With r2SCAN+rVV10, we obtain for polar orthorhombic (Pca21) ZrO2 with Sr on 3.12% of the cation sites and compensating vacancies on 1.56% of the O sites ((111) film, 0% biaxial strain, one Zr31SrO63 SQS) (remark: not checked against measurements) a calculated energy band gap (counting any defect levels) of 3.96 eV.

With DFT-LDA, we obtain for a parallel bilayer of ZrSe2 in AbC AbC stacking (sites lettered from the bottom, anions in capitals) (remark: not checked against measurements; rough, as the gap is nearly or fully closed) a calculated energy band gap of 0.14 eV.